Simulation summary

Formula	Case	Functional	Remark	Harmonic normal-mode frequency [cm⁻¹]
α-cristobalite SiO2(101) with 4.9 single silanols per nm²	band of the O-H stretch of hydrogen-bonded OH bonded to Si (one mode per cell) at the reacting site after the step O-H* + HfCl4 → O-HfCl3* + HCl, 1.6 nm² cell	rev-vdW-DF2	such values missed their lab check in r2SCAN+rVV10; the product may have lower forms	3487